DFT results

Crystal	Case	Theory	Remark	Emission FWHM at 0 K for electron capture in charge state +3 [eV]
zinc-blende GaAs	W(i) center, total magnetic moment 3 μB for q = +3 and 2 μB for q = +2	DD-r²SCAN	such values missed their lab check	0.12